Computed values

(100) orthorhombic CuIrMg3 surface in Cmcm, 8.9-Å-thick slab by DFT-r2SCAN → γ_surf 1.16 J/m2
(10-10) hexagonal SnRh2Y surface in P6_3/mmc, 3.8-Å-thick slab by r²SCAN+D3(BJ) → γ_surf 1.98 J/m2
(100) monoclinic In2SrI4 surface in C2/m, 18.2-Å-thick slab by PET-MAD-S 1.6 (machine-learned potential) → γ_surf 0.05 J/m2
(11-20) rhombohedral SmNaTe2 surface in R-3m, 4.5-Å-thick slab by PBEsol+SOC → γ_surf 0.50 J/m2
Rb2TeCl2Br4 in I4/m, (101) surface, 12.2 Å film by SCAN+rVV10 (remark: doubtful: it includes the strain energy of another functional's geometry) → γ_surf 0.12 J/m2
TiGaAl in I41/amd, (001) surface, 12.0 Å film by DFT-r2SCAN → γ_surf 1.75 J/m2
(010) monoclinic SnK2RbSb3 surface in Cm, 8.6-Å-thick slab by DFT-HSE06 (remark: doubtful: it includes the strain energy of another functional's geometry) → γ_surf 0.36 J/m2
(110) tetragonal Pt8V surface in I4/mmm, 5.9-Å-thick slab by MEAM (force field) → γ_surf 2.39 J/m2
(10-11) rhombohedral Ni3Co2 surface in R-3m, 8.4-Å-thick slab by r²SCAN+rVV10 (remark: doubtful: it includes the strain energy of another functional's geometry) → γ_surf 2.94 J/m2
(010) monoclinic Sc3GeTe2 surface in C2/c, 18.1-Å-thick slab by PET-OMat-S (machine-learned potential) → γ_surf 1.20 J/m2
Mg3Ge2 in P43212, (101) surface, 9.9 Å film by optB86b-vdW (remark: doubtful: it includes the strain energy of another functional's geometry) → γ_surf 0.78 J/m2
Ca2BN2F in Pnma, (001) surface, 9.9 Å film by HISS (remark: doubtful: it includes the strain energy of another functional's geometry) → γ_surf 0.80 J/m2